1. DB_Si (Ge2O back-bond configuration) near the Si0.75Ge0.25(001)/SiO2/HfO2 interface (Si0.75Ge0.25 at the in-plane lattice constant of Si), 0.4 Å into the Si0.75Ge0.25 from interface 4, the lower (001) face of Si0.75Ge0.25 against SiO2, total charge 0, reaction: Si• + HF → Si-F + H: r²SCAN (remark: one path at one site in one model; the released atom ends up bonded, not free; an end point may not be fully relaxed; not checked against measurements) energy of the final state relative to the neutral dangling bond alone and HF in the gas -2.01 eV
2. dangling bond on an In atom bonded to two As and one O, close to the interface of In-terminated InAs(001) with HfO2, 0.3 Å into the InAs from interface 1, the upper cation-terminated (001) face of InAs against HfO2, total charge 0, reaction: among the atoms of In• + HF, a step that breaks As-In and F-H and forms As-H: HISS (remark: one path at one site in one model; not checked against measurements) energy of the final state relative to the neutral dangling bond alone and HF in the gas -0.48 eV